compound; system; method; remark; surface energy [J/m²]
surface of monoclinic P21/c HfO2 cut parallel to the (-101) plane; bare, lowest termination found; r2SCAN+rVV10; not checked against measurements; 1.85
the (110) surface of polar orthorhombic (Pca21) Hf0.5Zr0.5O2; polar axis c, bare, lowest termination found; r2SCAN+rVV10; not checked against measurements; 1.97